- MoPtAl (F-43m): r2SCAN E_form -0.25 eV/atom